Simulation summary

Calculations on Os_Zr in monoclinic ZrO2 (space group No. 14) (charge +3, spin 1/2, about C1 symmetry, nucleus: Zr with 7 O at 2.04 to 2.30 Å, 3.48 Å from the atom with the most spin) with HSE06 (remark: hardly checked against measurements for such a metal; the isotropic part is numerically unsure by about 3 MHz; the isotropic part lacks core polarization) yield a ⁹¹Zr principal hyperfine coupling constant of smallest magnitude of -9.68 MHz, an intermediate-magnitude principal value of the ⁹¹Zr hyperfine tensor of -10.2 MHz and a ⁹¹Zr principal hyperfine coupling constant of largest magnitude of -16.1 MHz.